First-principles data

| crystal | system | theory | remark | result |
|---|---|---|---|---|
| aqueous cleavage of the Si-O bond of Si(CH3)3-OSi(OH)3 (a cluster model of a silylated oxide or low-k film) by water (helped by NH4⁺) | 3 further explicit waters, etchant at 1 mol/L, direct path with no adduct | LC-ωPBE-D3(BJ)/SMD//B3LYP-D4 | this method missed its lab check | Gibbs free energy of association of the separated reactants into the reactant complex at 25 °C 21.9 kJ mol⁻¹; G(TS) − G(separated reactants) at 25 °C for forming Si-O, breaking Si-O and transferring 2 H 130.7 kJ mol⁻¹; relative free energy of the product complex (PC) at 25 °C, with the sum of the isolated reactants set to zero 36.7 kJ mol⁻¹ |
| bare W(110) | surface W atom (bonded to H and 10 W, and to C of the adsorbate; 0.1 Å above the adsorbate-free surface's top heavy atom) beside intact adsorbed SiMe3(NHSiMe3), coverage 0.88 per nm² | PBEsol ΔSCF on r2SCAN+rVV10 geometries | its lab check passed, but had no case like this; at best metastable, as a reacted form is lower | W 4f7/2 binding energy (referenced to the Fermi level, calibrated to one measured line) 31.25 eV; W 4f7/2 core-level shift with respect to the substrate line -0.15 eV |